Simulation summary

[DFT (r2SCAN)] cobalt (Co) (space group Fm-3m), N interstitial, 108-site supercell: μ(N) = 0.03 μ_B